DFT-HSE06 run on rhombohedral TiZrMn2O6 [R3], +2.4% biaxial strain in the (0001) plane (remark: not the ground state) finished: net magnetization = 1.00 μB per atom
DFT-PBEsol run on cubic InMn3C [Pm-3m] finished: net magnetization = 0.86 μB per atom
DFT-PBEsol run on monoclinic MnCrCdO4 [C2/c], +1.8% shear strain between [100] and [010] finished: net magnetization = 0.00 μB per atom
DFT-PBEsol run on zinc-blende VN [F-43m] (remark: not the ground state) finished: net magnetization = 0.07 μB per atom
DFT-PBE run on orthorhombic Ru2SrBaO6 [Amm2], -0.75% biaxial strain in the (100) plane finished: net magnetization = 0.11 μB per atom
DFT (LDA) run on hexagonal Co3Hf3Ge2Si [P-62m] (remark: doubtful) finished: net magnetization = 0.00 μB per atom
r²SCAN+rVV10 run on rhombohedral NiPSe3 [R3], +1.5% biaxial strain in the (0001) plane, other dimensions held finished: net magnetization = 0.00 μB per atom
DFT-PBE run on tetragonal Pt6FeMn [P4/mmm], +2% biaxial strain in the (001) plane finished: net magnetization = 1.11 μB per atom